With DFT-PBEsol, we obtain for B2Fe5Si (I4/mcm) (under 3 GPa) a volume of 9.4 Å³ per atom.
Calculations on BaSrNiSbO6 (F-43m) (+2% biaxial strain in the (001) plane) with DFT-r2SCAN yield a volume of 12.8 Å³ per atom.
With optPBE-vdW, we obtain for NiSb4Te7 (P-3m1) (under 6 GPa) a volume of 27.6 Å³ per atom.
Calculations on MgPb3Se2Te2 (R3m) ((10-10) biaxial strain, ε = -3%) with DFT-HSE06 yield a volume of 29.2 Å³ per atom.
Calculations on GeNiO3 (R-3) (ordering with R-3 symmetry, 25% of pairs unlike) with rigid-ion Morse (force field) yield a volume of 9.8 Å³ per atom.
With PET-OMat-S (machine-learned potential), we obtain for CuRuSr2Zn6 (C2/m) ((001) biaxial strain, ε = +3%) a volume of 21.8 Å³ per atom.
With HSE03, we obtain for HfO2TiZr2 (P1) (under 4.5 GPa) a volume of 14.5 Å³ per atom.
With DFT-PBEsol, we obtain for Mn5Fe (Cm) (-0.8% biaxial strain in the (100) plane) a volume of 10.1 Å³ per atom.